Calculated properties

Within PET-OMat-S (machine-learned potential), CoFeB (space group No. 69) is found to have a V/N of 8.8 Å^3/atom.